Calculated properties

Task: estimate the HSE06 on r2SCAN geometries result for an O atom (bonded to 2 In and 1 Ga; 3.14 Å from the defect) at an O vacancy holding one H (charge -1; as H on metal; the missing O was bonded to 1 In, 1 Ga and 1 Zn; nearest metals In at 2.0 Å, Zn at 2.0 Å, Ga at 2.0 Å, Ga at 3.0 Å and Zn at 3.7 Å) in low-density a-InGaZnO4 (ρ = 4.75 g/cm³) (remark: such values missed their lab check; a learned potential made the glass; it may ionize in a larger cell; metals trap two of the electrons, and in HSE06 such forms are almost never as stable as charge +1).
Answer: ¹⁷O quadrupole coupling C_Q (eQV_zz/h) -5.60 MHz